Relaxed structures from a DFT study of an Al vacancy near the interface of SiO2 on the polar faces of Al0.25Ga0.75N

They can include metastable forms and reference structures, such as a clean host or a free molecule. Learned potentials proposed many of the starting structures, and made any amorphous part.

A periodic cell (Al19Ga59H6N75O73Si33, charge +3), relaxed in r2SCAN:
265
Lattice="11.4786 0 0 -0.4415 11.4701 0 0.8757 -0.6175 24.9292" pbc="T T T"
N 2.27 8.859 0.321
Ga 4.126 9.395 0.443
N 8.504 7.213 0.46
N 4.66 11.197 0.546
N 9.407 4.187 0.697
N 0.159 6.473 0.696
N 5.44 7.942 0.693
N 1.901 0.428 0.842
N 1.053 3.419 0.847
N 6.221 4.969 0.823
N 3.315 5.774 0.773
N 7.795 10.373 0.797
N 10.389 1.155 0.918
N 7.236 1.953 0.87
N 10.773 9.581 0.853
N 4.147 2.742 0.953
Ga 8.039 5.448 1.249
Ga 1.915 7.059 1.217
Ga 10.29 7.731 1.227
Al 1.073 10.086 1.235
Ga 6.827 0.122 1.322
Ga 3.748 0.899 1.264
Ga 11.165 4.718 1.319
Ga 7.24 8.555 1.334
Al 0.609 1.672 1.434
Ga 9.039 2.418 1.392
Ga 2.794 4.01 1.419
Al 5.023 6.276 1.445
Al 9.498 10.882 1.419
Ga 5.922 3.218 1.514
N 1.981 7.001 3.246
N 10.321 7.718 3.217
N 7.324 8.535 3.202
N 1.157 9.989 3.173
N 6.833 0.119 3.283
N 3.739 0.871 3.267
N 0.664 1.642 3.307
N 9.012 2.424 3.345
N 11.19 4.674 3.276
N 8.056 5.466 3.26
N 9.477 10.832 3.3
N 5.923 3.244 3.434
N 2.824 4.009 3.361
N 5.003 6.343 3.497
Ga 10.743 9.507 3.85
Ga 1.964 0.334 3.888
Ga 10.357 1.137 3.926
Ga 9.414 4.223 3.933
Ga 0.127 6.442 3.879
Ga 8.512 7.256 3.871
Ga 7.69 10.236 3.89
Ga 5.147 -0.089 4.029
Ga 7.277 1.931 3.976
Ga 4.135 2.708 3.965
Ga 1.037 3.421 3.953
Al 6.392 4.986 3.997
Al 3.186 5.725 3.977
Al 2.06 8.647 4.015
N 4.933 7.661 4.152
N 5.076 7.741 5.413
N 1.953 0.316 5.826
N 2.371 8.71 5.827
N 10.792 9.493 5.804
N 10.34 1.103 5.862
N 7.215 1.796 5.903
N 4.134 2.615 5.895
N 1.001 3.413 5.881
N 9.462 4.194 5.882
N 6.372 4.91 5.865
N 3.202 5.688 5.853
N 0.204 6.419 5.852
N 8.559 7.206 5.85
N 7.645 10.286 5.868
N 4.627 10.971 5.866
Al 4.093 9.246 6.403
Al 6.816 0.058 6.528
Ga 3.682 0.831 6.527
Ga 0.626 1.605 6.506
Ga 9.008 2.38 6.486
Ga 5.927 3.122 6.534
Ga 2.766 3.891 6.508
Al 11.197 4.663 6.486
Al 1.921 6.919 6.49
Ga 10.364 7.716 6.487
Ga 1.034 10.044 6.518
Ga 9.483 10.793 6.468
Ga 8.119 5.428 6.57
Ga 4.996 6.05 6.555
Ga 7.506 8.556 6.618
N 4.212 9.177 8.291
N 6.783 0.074 8.397
N 3.697 0.846 8.448
N 0.675 1.545 8.436
N 8.998 2.352 8.393
N 2.828 3.878 8.422
N 11.207 4.641 8.361
N 1.944 6.928 8.351
N 10.303 7.748 8.425
N 1.091 10.068 8.45
N 9.465 10.736 8.393
N 5.886 3.189 8.466
N 8.062 5.413 8.502
N 5.077 6.207 8.494
N 7.162 8.453 8.47
Ga 2.403 8.722 8.948
Ga 10.334 1.073 9.02
Al 4.139 2.641 8.988
Ga 0.136 6.431 9
Al 1.98 0.344 9.108
Ga 7.234 1.882 9.071
Ga 1.045 3.357 9.091
Ga 9.447 4.127 9.064
Ga 3.278 5.647 9.083
Ga 10.8 9.513 9.142
Ga 7.694 10.281 9.063
Ga 4.585 11.003 9.053
Al 6.349 4.91 9.176
Ga 8.561 7.188 9.164
Al 5.436 7.97 9.159
N 4.106 2.698 10.807
N 10.322 1.084 10.909
N 0.175 6.466 10.907
N 2.392 8.656 10.864
N 2.023 0.367 11.035
N 7.275 1.885 11.004
N 1.008 3.277 11.021
N 9.455 4.07 10.961
N 3.219 5.693 11.04
N 7.727 10.26 10.952
N 4.555 10.989 11.018
N 6.335 4.901 11.116
N 8.56 7.215 11.077
N 5.365 8.05 11.127
N 10.857 9.554 11.119
Al 1.896 6.929 11.258
Ga 6.815 0.081 11.553
Ga 3.84 0.98 11.581
Al 0.57 1.503 11.611
Al 9.044 2.335 11.6
Ga 5.837 3.051 11.622
Ga 11.216 4.642 11.576
Ga 1.216 10.031 11.646
Ga 9.463 10.805 11.632
Ga 2.768 3.858 11.693
Ga 8.179 5.373 11.702
Ga 7.234 8.508 11.716
Al 3.966 9.308 11.68
Ga 4.994 6.186 11.828
Ga 10.354 7.715 11.802
O 5.071 1.912 13.04
O 2.661 9.751 13.098
O 11.719 0.874 13.206
H 2.826 3.761 13.206
O 6.948 -0.113 13.313
O 9.331 2.083 13.282
O 11.417 5.136 13.296
H 10.544 7.842 13.313
O 8.722 5.227 13.399
O 7.529 8.866 13.477
O 4.997 6.023 13.638
O 9.091 10.987 13.751
Si 10.311 1.035 14.008
Si 7.497 10.357 14.075
Si 10.106 5.213 14.229
O 3.249 7.677 14.564
Si 5.202 2.242 14.661
Si 2.989 9.261 14.681
O 6.378 3.387 14.752
O 4.387 10.019 14.884
Si 4.122 6.346 14.963
O 3.721 2.688 15.126
O 10.16 3.957 15.228
O 2.989 5.206 15.227
O 10.107 6.529 15.201
O 10.639 1.417 15.534
O 5.616 0.988 15.57
O 6.902 10.428 15.584
O 1.152 3.208 15.691
Si 2.686 3.723 15.817
O 1.868 9.543 15.8
O 7.744 5.58 15.879
Si 5.355 10.884 15.858
Si 11.07 2.924 16.042
Si 7.109 4.067 16.056
O 5.011 6.6 16.329
Si 8.934 6.658 16.293
O 8.618 8.257 16.503
O 10.888 9.666 16.611
O 8.118 3.006 16.742
O 5.893 4.277 17.111
Si 0.929 9.397 17.135
Si 9.448 9.39 17.33
O 4.827 10.544 17.336
O 2.995 3.752 17.379
O 10.609 3.05 17.598
O 8.591 10.742 17.616
Si 5.559 5.768 17.654
O 9.441 6.178 17.756
O 1.03 7.93 17.861
Si 9.046 2.962 18.085
O 1.394 10.534 18.218
O 6.888 6.275 18.488
Si 3.1 4.609 18.721
O 4.357 5.636 18.717
O 9.866 8.907 18.829
Si 5.334 -0.451 18.879
Si 8.439 0.035 18.94
O 8.855 1.582 18.884
O 1.781 5.529 18.903
Si 8.396 5.772 18.926
O 6.861 -0.065 19.134
O 4.45 0.897 19.105
O 8.55 4.161 19.076
Si 1.342 7.051 19.208
Si 1.638 -0.37 19.737
O 3.333 3.448 19.812
O 4.423 9.733 19.777
O 2.063 1.173 19.965
Si 3.537 1.868 20.046
O 2.576 7.793 19.95
O 11.555 6.888 20.232
Si 9.919 9.845 20.159
O 11.143 10.892 20.173
O 8.87 6.493 20.298
O 8.602 10.758 20.255
Si 3.217 9.094 20.642
O 2.091 10.244 20.784
Si 10.173 7.138 21.012
O 10.021 8.726 21.31
O 4.296 1.929 21.484
O 5.763 -0.221 21.99
O 3.581 8.627 22.185
Si 5.223 1.194 22.538
O 10.132 6.492 22.552
O 1.418 7.355 23.2
O 6.474 1.886 23.337
O 11.468 4.272 23.283
O 7.442 6.272 23.314
O 10.169 1.911 23.421
O 5.296 4.061 23.35
O 8.753 4.099 23.435
O 2.741 4.769 23.41
Si 2.567 8.424 23.432
Ga 6.137 10.547 23.393
O 8.31 -0.525 23.45
O 1.558 0.958 23.515
O 4.775 6.543 23.48
O 8.636 8.358 23.528
O 5.895 8.727 23.529
Ga 1.14 5.604 23.644
O 1.946 9.922 23.616
O 10.409 10.328 23.628
O 4.15 0.661 23.716
Ga 7.01 3.672 23.728
Si 8.994 6.783 23.65
Ga 11.295 0.602 23.85
Si 10.199 3.463 23.806
Si 6.212 7.179 23.828
Si 4.212 5.07 23.881
Si 2.718 -0.013 23.998
Si 8.918 9.869 23.963
H 1.956 2.787 24.75
H 8.085 1.323 24.773
H 11.578 9.056 24.76
H 5.111 2.171 24.867

A periodic cell (Al19Ga59H6N75O73Si33, charge +3), relaxed in r2SCAN:
265
Lattice="11.4786 0 0 -0.4415 11.4701 0 0.8757 -0.6175 24.9292" pbc="T T T"
N 2.325 8.803 0.324
N 8.568 6.978 0.42
Ga 4.185 9.284 0.469
N 4.698 11.103 0.52
N 5.469 7.778 0.578
N 9.459 4.09 0.709
N 6.304 4.806 0.698
N 3.318 5.673 0.673
N 0.226 6.403 0.692
Ga 7.287 8.415 0.683
N 1.931 0.362 0.833
N 1.074 3.343 0.843
N 7.821 10.247 0.795
N 10.398 1.06 0.902
N 7.274 1.83 0.857
N 4.167 2.654 0.949
N 10.82 9.496 0.858
Ga 1.99 6.998 1.243
Ga 10.341 7.638 1.186
Ga 6.849 0.015 1.335
Ga 3.776 0.812 1.297
Ga 11.221 4.657 1.339
Ga 8.069 5.308 1.289
Al 1.133 10.016 1.28
Al 0.63 1.599 1.423
Ga 9.061 2.322 1.402
Ga 2.821 3.941 1.433
Al 5.048 6.079 1.4
Al 9.528 10.783 1.4
Ga 5.945 3.105 1.499
N 5.002 5.985 3.201
N 2.045 7.006 3.246
N 10.313 7.692 3.19
N 1.222 9.921 3.212
N 6.834 0.062 3.288
N 3.776 0.8 3.276
N 0.669 1.586 3.298
N 9.026 2.354 3.346
N 11.21 4.662 3.286
N 8.066 5.399 3.256
N 9.487 10.736 3.293
N 5.96 3.145 3.408
N 2.808 3.944 3.362
N 4.369 9.076 3.824
Ga 1.996 0.291 3.904
Ga 10.398 1.106 3.947
Ga 4.152 2.65 3.949
Ga 9.458 4.133 3.948
Al 6.301 4.958 3.919
Al 3.343 5.708 3.886
Ga 0.262 6.434 3.883
Ga 10.856 9.464 3.883
Ga 7.26 1.894 3.995
Ga 1.064 3.386 3.957
Ga 8.784 6.958 4.012
Al 2.428 8.68 4.033
Ga 4.664 11.126 4.01
Ga 7.768 10.522 4.066
N 5.435 8.659 4.413
N 5.381 8.176 5.707
N 1.95 0.336 5.84
N 6.338 4.979 5.821
N 3.231 5.767 5.805
N 0.194 6.445 5.849
N 10.784 9.511 5.818
N 10.338 1.101 5.87
N 7.213 1.832 5.918
N 4.127 2.659 5.883
N 1 3.434 5.883
N 9.454 4.208 5.88
N 8.537 7.245 5.852
N 2.354 8.737 5.913
N 7.646 10.329 5.927
N 4.602 11.054 5.941
Ga 3.686 0.88 6.537
Ga 0.634 1.624 6.518
Ga 9.004 2.387 6.501
Ga 5.905 3.18 6.521
Ga 2.782 3.956 6.478
Al 11.198 4.688 6.485
Ga 4.98 6.167 6.512
Al 1.925 6.967 6.486
Ga 10.351 7.753 6.517
Ga 7.219 8.518 6.525
Al 4.038 9.336 6.544
Ga 1.037 10.052 6.536
Ga 9.485 10.789 6.524
Al 6.763 0.115 6.574
Ga 8.078 5.43 6.565
N 6.768 0.119 8.435
N 0.658 1.583 8.446
N 8.989 2.387 8.402
N 2.818 3.93 8.403
N 11.192 4.677 8.357
N 1.927 6.963 8.359
N 10.288 7.783 8.437
N 4.174 9.251 8.405
N 9.454 10.772 8.428
N 3.673 0.902 8.469
N 5.873 3.238 8.459
N 8.045 5.452 8.488
N 5.064 6.27 8.476
N 7.135 8.49 8.452
N 1.068 10.11 8.477
Ga 10.322 1.111 9.039
Al 4.12 2.692 8.986
Ga 0.125 6.464 9.004
Ga 2.367 8.758 8.989
Al 1.964 0.386 9.124
Ga 7.22 1.929 9.081
Ga 1.039 3.4 9.082
Ga 9.433 4.168 9.062
Ga 3.268 5.695 9.075
Ga 8.525 7.247 9.143
Ga 7.672 10.295 9.059
Ga 4.56 11.069 9.1
Al 6.325 4.963 9.165
Al 5.422 8.024 9.186
Ga 10.789 9.549 9.165
N 4.089 2.748 10.808
N 10.305 1.128 10.926
N 0.155 6.503 10.911
N 2.362 8.693 10.905
N 7.257 1.935 11.015
N 0.994 3.323 11.015
N 9.436 4.114 10.958
N 3.206 5.736 11.038
N 7.704 10.3 10.956
N 2.004 0.412 11.053
N 6.313 4.952 11.11
N 8.538 7.259 11.065
N 10.837 9.594 11.138
N 4.534 11.043 11.058
N 5.347 8.094 11.155
Al 1.875 6.962 11.271
Ga 6.8 0.126 11.563
Ga 3.818 1.033 11.6
Al 0.556 1.553 11.62
Al 9.025 2.383 11.608
Ga 5.817 3.101 11.62
Ga 11.198 4.681 11.572
Ga 9.438 10.845 11.631
Ga 2.752 3.906 11.69
Ga 8.16 5.421 11.691
Ga 7.219 8.55 11.725
Al 3.946 9.356 11.699
Ga 1.193 10.076 11.669
Ga 4.973 6.232 11.835
Ga 10.33 7.752 11.8
O 5.04 1.957 13.044
O 2.637 9.812 13.123
O 11.711 0.95 13.226
H 2.799 3.808 13.205
O 6.949 -0.056 13.324
O 9.31 2.136 13.291
O 11.39 5.163 13.299
H 10.516 7.865 13.313
O 8.692 5.264 13.394
O 7.529 8.915 13.485
O 4.953 6.069 13.65
O 9.089 11.037 13.755
Si 10.295 1.09 14.011
Si 7.498 10.409 14.078
Si 10.076 5.252 14.223
O 3.197 7.719 14.586
Si 5.172 2.279 14.663
O 6.35 3.423 14.749
Si 2.973 9.311 14.693
O 4.395 10.033 14.879
Si 4.078 6.391 14.972
O 3.697 2.729 15.14
O 10.128 4.008 15.24
O 2.953 5.246 15.248
O 10.073 6.573 15.192
O 10.604 1.465 15.545
O 5.584 1.02 15.57
O 6.905 10.479 15.589
O 1.121 3.248 15.695
Si 2.654 3.759 15.827
O 1.873 9.624 15.829
Si 5.351 10.917 15.847
O 7.706 5.627 15.875
Si 11.039 2.971 16.046
Si 7.076 4.111 16.048
O 4.965 6.645 16.342
Si 8.904 6.697 16.286
O 8.604 8.295 16.528
O 10.881 9.693 16.631
O 8.086 3.055 16.741
O 5.856 4.315 17.102
Si 0.926 9.436 17.149
Si 9.442 9.424 17.35
O 4.827 10.56 17.325
O 2.95 3.777 17.395
O 10.578 3.101 17.605
O 8.586 10.777 17.63
Si 5.515 5.8 17.652
O 9.407 6.198 17.747
O 1.05 7.951 17.833
Si 9.015 3.006 18.08
O 1.356 10.55 18.272
O 6.846 6.31 18.483
Si 3.069 4.622 18.741
O 4.324 5.652 18.729
Si 5.325 -0.433 18.863
Si 8.424 0.08 18.94
O 8.829 1.628 18.881
O 1.752 5.547 18.945
Si 8.351 5.802 18.907
O 9.86 8.956 18.86
O 6.847 -0.03 19.135
O 4.417 0.902 19.077
O 8.507 4.194 19.082
Si 1.341 7.089 19.192
Si 1.635 -0.366 19.798
O 3.318 3.453 19.825
O 4.434 9.749 19.769
O 2.579 7.817 19.938
O 2.063 1.177 20.029
Si 3.542 1.874 20.053
O 11.526 7.007 20.19
Si 9.889 9.88 20.198
O 8.828 6.531 20.274
O 8.599 10.829 20.265
O 11.154 10.871 20.286
Si 3.239 9.101 20.642
O 2.123 10.254 20.819
Si 10.138 7.172 20.972
O 9.886 8.74 21.353
O 4.376 1.921 21.452
O 5.801 -0.252 22.008
O 3.626 8.608 22.17
O 10.182 6.415 22.444
Si 5.271 1.177 22.527
O 7.375 6.138 23.164
O 1.483 7.307 23.201
O 6.566 1.865 23.296
O 5.334 4.012 23.272
O 11.557 4.225 23.3
O 2.755 4.637 23.295
O 10.14 1.91 23.415
O 4.71 6.469 23.387
Si 2.63 8.383 23.431
Ga 6.143 10.459 23.395
O 7.911 10.722 23.364
O 1.538 0.882 23.526
O 8.923 4.346 23.453
Si 9.013 6.24 23.531
O 5.936 8.632 23.477
Ga 1.238 5.557 23.643
O 1.992 9.873 23.605
O 10.445 10.23 23.622
O 4.154 0.663 23.682
Ga 7.038 3.652 23.727
Si 6.162 7.066 23.702
O 8.694 8.072 23.705
Ga 11.264 0.542 23.837
Si 10.3 3.446 23.841
Si 4.204 4.97 23.811
Si 8.976 9.675 23.879
Si 2.741 -0.057 23.989
H 1.974 2.729 24.745
H 8.119 1.221 24.761
H 11.665 8.986 24.765
H 5.1 2.083 24.864

A periodic cell (Al19Ga59H6N75O73Si33, charge +2, net moment 1 μB), relaxed in r2SCAN:
265
Lattice="11.4786 0 0 -0.4415 11.4701 0 0.8757 -0.6175 24.9292" pbc="T T T"
N 2.289 8.868 0.325
N 8.525 7.223 0.461
Ga 4.144 9.407 0.457
N 4.676 11.212 0.547
N 9.425 4.197 0.699
N 0.177 6.48 0.702
N 5.458 7.958 0.706
N 1.92 0.434 0.848
N 6.233 4.989 0.832
N 3.339 5.787 0.789
N 7.815 10.393 0.794
N 10.408 1.167 0.921
N 7.25 1.97 0.873
N 1.073 3.429 0.859
N 10.798 9.593 0.858
N 4.162 2.755 0.964
Ga 1.93 7.062 1.241
Ga 10.31 7.742 1.239
Ga 6.845 0.138 1.332
Ga 3.766 0.912 1.284
Ga 11.181 4.727 1.334
Ga 8.054 5.459 1.262
Ga 7.266 8.571 1.345
Al 1.1 10.09 1.26
Al 0.627 1.681 1.447
Ga 9.055 2.428 1.402
Ga 2.812 4.025 1.444
Al 9.52 10.891 1.428
Ga 5.936 3.237 1.529
Al 5.042 6.302 1.493
N 1.99 6.998 3.249
N 10.348 7.72 3.216
N 7.376 8.554 3.196
N 1.211 9.976 3.187
N 6.842 0.132 3.282
N 3.758 0.879 3.276
N 0.682 1.646 3.316
N 9.024 2.425 3.349
N 11.203 4.679 3.285
N 8.071 5.468 3.259
N 9.511 10.838 3.301
N 5.934 3.269 3.443
N 2.839 4.026 3.38
N 5.017 6.373 3.536
Ga 1.982 0.332 3.898
Ga 10.371 1.139 3.938
Ga 9.423 4.228 3.938
Ga 0.151 6.451 3.893
Ga 8.536 7.259 3.873
Ga 10.776 9.503 3.858
Ga 7.713 10.25 3.896
Ga 5.161 -0.097 4.043
Ga 7.282 1.945 3.982
Ga 4.148 2.721 3.977
Ga 1.054 3.43 3.964
Al 6.394 5.028 4.01
Al 3.229 5.754 3.996
Al 2.166 8.637 4.023
N 4.89 7.713 4.23
N 5.282 7.833 5.6
N 1.951 0.313 5.832
N 8.547 7.203 5.837
N 2.378 8.703 5.848
N 10.79 9.49 5.804
N 10.331 1.087 5.869
N 7.207 1.8 5.904
N 4.13 2.614 5.903
N 0.999 3.41 5.889
N 9.458 4.188 5.883
N 6.354 4.922 5.877
N 3.205 5.699 5.87
N 0.195 6.422 5.862
N 7.626 10.273 5.856
N 4.616 10.962 5.876
Ga 7.215 8.457 6.421
Al 4.121 9.202 6.424
Al 6.812 0.051 6.516
Ga 3.683 0.823 6.527
Ga 0.617 1.597 6.504
Ga 9.004 2.374 6.482
Ga 5.921 3.136 6.534
Ga 2.769 3.903 6.508
Al 11.192 4.665 6.483
Al 1.914 6.921 6.497
Ga 10.315 7.721 6.477
Ga 1.035 10.031 6.51
Ga 9.443 10.755 6.458
Ga 8.111 5.434 6.556
Ga 4.992 6.11 6.568
N 4.191 9.181 8.321
N 6.768 0.07 8.387
N 0.66 1.539 8.436
N 8.987 2.348 8.391
N 2.815 3.873 8.426
N 11.194 4.635 8.36
N 1.929 6.923 8.363
N 10.284 7.744 8.416
N 7.114 8.435 8.393
N 1.077 10.064 8.447
N 9.448 10.728 8.385
N 3.683 0.845 8.451
N 5.874 3.184 8.469
N 8.047 5.406 8.492
N 5.059 6.197 8.52
Ga 2.389 8.722 8.946
Ga 10.315 1.061 9.004
Al 4.127 2.638 8.984
Ga 0.112 6.431 8.987
Ga 7.667 10.232 9.002
Ga 4.573 10.998 9.045
Al 1.965 0.338 9.097
Ga 7.223 1.871 9.058
Ga 1.031 3.353 9.082
Ga 9.43 4.128 9.053
Ga 3.267 5.64 9.085
Ga 8.515 7.208 9.106
Ga 10.782 9.506 9.118
Al 6.335 4.907 9.17
Al 5.426 7.966 9.155
N 4.092 2.693 10.807
N 10.306 1.078 10.899
N 0.154 6.459 10.898
N 2.372 8.651 10.867
N 7.704 10.244 10.912
N 2.006 0.36 11.029
N 7.263 1.877 10.994
N 0.994 3.272 11.015
N 9.441 4.066 10.955
N 3.201 5.686 11.05
N 8.535 7.215 11.039
N 4.54 10.984 11.017
N 6.322 4.895 11.116
N 5.348 8.044 11.133
N 10.839 9.548 11.102
Al 1.875 6.922 11.239
Ga 6.806 0.068 11.528
Ga 3.823 0.97 11.563
Al 0.556 1.499 11.598
Al 9.029 2.331 11.586
Ga 5.828 3.044 11.61
Ga 11.202 4.638 11.563
Ga 1.194 10.023 11.626
Ga 9.437 10.794 11.584
Ga 2.752 3.852 11.692
Ga 8.169 5.378 11.681
Ga 7.22 8.502 11.697
Al 3.952 9.302 11.672
Ga 4.98 6.181 11.822
Ga 10.325 7.71 11.77
O 5.07 1.919 13.041
O 2.656 9.744 13.1
O 11.712 0.891 13.202
H 2.804 3.742 13.206
O 6.943 -0.116 13.293
O 9.316 2.088 13.272
O 11.413 5.126 13.288
H 10.505 7.83 13.284
O 8.717 5.249 13.385
O 7.527 8.867 13.46
O 4.989 6.024 13.639
O 9.084 10.99 13.743
Si 10.299 1.037 13.99
Si 7.495 10.359 14.055
Si 10.1 5.22 14.212
O 3.25 7.682 14.589
Si 5.203 2.246 14.655
Si 2.988 9.266 14.677
O 6.377 3.393 14.755
O 4.383 10.029 14.886
Si 4.122 6.348 14.965
O 3.725 2.69 15.133
O 10.15 3.967 15.222
O 2.988 5.21 15.236
O 10.108 6.531 15.195
O 10.626 1.424 15.52
O 5.623 0.995 15.569
O 6.904 10.43 15.568
O 1.148 3.211 15.682
Si 2.682 3.724 15.813
O 1.867 9.552 15.799
Si 5.36 10.889 15.849
O 7.745 5.581 15.881
Si 11.063 2.928 16.024
Si 7.111 4.067 16.055
O 5.017 6.595 16.332
Si 8.937 6.66 16.287
O 8.619 8.258 16.5
O 10.889 9.67 16.612
O 8.119 3.005 16.741
O 5.9 4.274 17.119
Si 0.933 9.404 17.133
Si 9.448 9.393 17.326
O 4.841 10.548 17.333
O 2.985 3.749 17.379
O 10.612 3.053 17.586
O 8.588 10.744 17.613
Si 5.564 5.765 17.655
O 9.445 6.182 17.751
O 1.035 7.939 17.863
Si 9.053 2.964 18.079
O 1.399 10.543 18.214
O 6.892 6.274 18.491
Si 3.099 4.607 18.719
O 4.359 5.631 18.716
O 9.864 8.912 18.826
Si 5.34 -0.446 18.875
Si 8.443 0.04 18.938
O 8.863 1.586 18.881
O 1.783 5.532 18.9
Si 8.403 5.775 18.923
O 6.865 -0.056 19.135
O 4.454 0.902 19.096
O 8.559 4.164 19.072
Si 1.351 7.057 19.208
Si 1.644 -0.371 19.737
O 3.333 3.447 19.811
O 4.427 9.741 19.776
O 2.593 7.79 19.943
O 2.076 1.169 19.976
Si 3.548 1.869 20.05
O 11.564 6.896 20.232
Si 9.924 9.85 20.156
O 11.145 10.897 20.162
O 8.882 6.497 20.293
O 8.606 10.763 20.252
Si 3.227 9.091 20.645
O 2.089 10.23 20.777
Si 10.181 7.141 21.015
O 10.03 8.732 21.304
O 4.322 1.934 21.477
O 5.776 -0.216 22.005
O 3.595 8.624 22.182
Si 5.242 1.205 22.546
O 10.137 6.5 22.55
O 1.438 7.364 23.204
O 6.494 1.901 23.337
O 11.479 4.293 23.282
O 7.458 6.287 23.324
O 8.326 -0.516 23.44
O 10.197 1.927 23.413
O 5.311 4.071 23.357
O 8.767 4.104 23.438
O 2.762 4.778 23.424
Si 2.589 8.431 23.442
Ga 6.149 10.561 23.417
O 1.577 0.964 23.517
O 4.793 6.552 23.492
O 8.661 8.373 23.528
O 5.911 8.736 23.537
O 1.979 9.935 23.605
O 10.426 10.345 23.618
O 4.162 0.685 23.72
Ga 1.162 5.612 23.663
Si 9.01 6.798 23.661
Si 10.216 3.476 23.812
Ga 7.023 3.689 23.753
Si 6.227 7.19 23.848
Ga 11.314 0.616 23.862
Si 4.232 5.08 23.904
Si 2.737 -0.002 24.008
Si 8.936 9.886 23.965
H 8.098 1.341 24.776
H 1.981 2.8 24.762
H 11.612 9.067 24.765
H 5.116 2.185 24.877
